Calculations on Cs5AgCl4 (space group I4/mmm) (on the lattice of Cs5AgBr4) with GGA-PBEsol (remark: without LO-TO splitting) yield a highest Γ-point phonon frequency of 122 cm-1.
Calculations on GaZnTi (space group P-6m2, hexagonal) with r²SCAN yield a density of electronic states g(E) within roughly 0.2 eV on either side of the Fermi level of 0.391 states/eV per atom, an avg. Fermi velocity vF of 3.773 10⁵ m/s, a Drude ħω_p (rms average over x, y and z) of 3.332 eV, a Drude ħω_p (ab-plane component) of 2.048 eV, a c-axis Drude plasma frequency of 4.992 eV and a direction-averaged ρλ of 19.50 10⁻¹⁶ Ω m².
As measured, unstrained VC0.5 (alloy, orthorhombic, Pbcn) has a band gap of 0 eV (a metal, no gap). Calculations on CV2 (space group P-3m1, trigonal) (+3% uniaxial deformation along [0001], cell otherwise fixed) with r²SCAN yield a calculated electronic band gap of 0.0 eV.
With SCAN, we obtain for Cd2SrBa3Sb4 (space group Cm, monoclinic) (remark: doubtful: it includes the strain energy of another functional's geometry) a formation energy per atom of -1.0 eV atom⁻¹.
With HSE, we obtain for scheelite-type lanthanum orthoarsenate a mean atomic volume of 13 Å³ per atom.
Experiment gives unstrained MgTiO3 (R-3) a band gap of 3.7 eV (298 K). With BEEF-vdW, we obtain for ilmenite-type magnesium titanium trioxide ((11-20) biaxial strain, ε∥ = +3%, ε⊥ = 0) a calculated electronic band gap of 3.4 eV.
With r²SCAN+D3(BJ), we obtain for K2TiTeO6 (space group Fm-3m) (on the lattice of K2HfTeO6) a softest optical mode frequency at q = 0 (negative if unstable) of 86.47 cm-1, an orientationally averaged electronic relative permittivity εr,∞ of 5.258, a n_avg (long-wavelength limit, mean over directions) of 2.293 and a birefringence (ne − no) of 0.000.
Calculations on Zr5Hg (space group P4/mmm) with HSE yield a softest optical mode frequency at q = 0 (negative if unstable) of 65.14 cm-1.
With GGA-PBEsol, we obtain for Ti3TaNb2W3Al3 (space group Imm2) a compression modulus of 186 GPa.
Calculations on InTi3 (space group Pmmn, orthorhombic) with PET-OMat-S (machine-learned potential) yield a structural energy difference relative to the Pm-3m form of 2.99 meV per atom.
Calculations on Ga2Cu5Au (space group I4/mmm, tetragonal) with r²SCAN yield a formation energy per atom of -0.1 eV atom⁻¹.
Calculations on B5PAsSb3 (space group R3m, rhombohedral) ((10-10) biaxial strain, ε∥ = +1.5%, ε⊥ = 0) with GGA-PBEsol yield a softest optical mode frequency at q = 0 (negative if unstable) of 68.97 cm-1.